Computed values

| Compound | System | Functional | Near-Fermi-level density of states (DOS, window half-width ≈ 0.2 eV) [states/eV per atom] | Fermi velocity averaged over the Fermi surface [10⁵ m/s] |
|---|---|---|---|---|
| 3R-NbS2 | +0.5% (0001) biaxial strain | DFT-r2SCAN | 0.945 | 2.131 |